Calculated properties

[r2SCAN meta-GGA] orthorhombic Cs5BaPd9Se12 in Cmme (remark: the magnetic order is undecided): net magnetic moment = 0.0 μB/atom
[r2SCAN meta-GGA] tetragonal TaReC in P4/nmm: net magnetic moment = 0.0 μB/atom
[r2SCAN meta-GGA] rhombohedral Zn4In5Ga3S16 in R-3m: net magnetic moment = 0.0 μB/atom
[r2SCAN meta-GGA] cubic Cd3Sn in Pm-3m: net magnetic moment = 0.0 μB/atom
[HSE06 hybrid DFT] monoclinic BaCaAgIO6 in Pc: net magnetic moment = 0.0 μB/atom
[r2SCAN+rVV10] orthorhombic CsTi2ZnSb5 in Cmmm: net magnetic moment = 0.0 μB/atom
[r2SCAN meta-GGA] triclinic Li7MgCd4GaGe3O16 in P1: net magnetic moment = 0.0 μB/atom
[HSEsol] monoclinic CuIn15Te8S16 in Cm: net magnetic moment = 0.1 μB/atom
[r2SCAN+D4] hexagonal Bi2Te3 in P6_3mc: net magnetic moment = 0.0 μB/atom
[r2SCAN meta-GGA] triclinic Bi2CuSbO4(TeO3)2 in P-1: net magnetic moment = 0.0 μB/atom
[DFT (PBEsol)] WO3 in P6/m: net magnetic moment = 0.0 μB/atom
[r2SCAN meta-GGA] orthorhombic RaAg2SnS4 in Ama2: net magnetic moment = 0.0 μB/atom
[r2SCAN meta-GGA] cubic Ru2MnSn in Fm-3m: net magnetic moment = 0.0 μB/atom
[r2SCAN+rVV10] Rb2Ge2Se5 in I-42m: net magnetic moment = 0.0 μB/atom
[r2SCAN+rVV10] tetragonal NaCa2MgCo3Si3 in P4/nmm: net magnetic moment = 0.0 μB/atom
[r2SCAN meta-GGA] Nb3Re2N6 in P-6m2: net magnetic moment = 0.0 μB/atom